At the HSE06 level, Hf replacing Si paired with interstitial F in low quartz (silica) (total spin moment of 1 μB in the 0 charge state and 0 μB in the -1 charge state, with a metastable structure in the 0 charge state) (remark: the carrier changes its orbital on the way; from an extrapolated curve; such barriers missed their lab check, and real ones can be far lower) shows a classical h⁺ capture barrier (CCD curve crossing, q_initial = -1) of 0.02 eV.

According to HSE06, Nb replacing Hf paired with interstitial H in monoclinic hafnium oxide (No. 14) (overall spin moment 0 μB when the defect charge is 0, 1 μB when it is -1) (remark: the host also self-traps holes; such values missed their lab check) has a free-to-bound emission linewidth at 0 K (hole capture in charge state -1) of 0.52 eV.